At the r²SCAN+D3(BJ)-ATM level, Nb substituting for Sc in ScRhZn4 (F-43m) (1 in 4) shows a net spin moment of the cell of 2 μB and a largest spin moment on one atom of 1.184 μB.